Computed values

olivine-type magnesium thioaluminate / r2SCAN+rVV10 / energy of formation: -1.41 eV per atom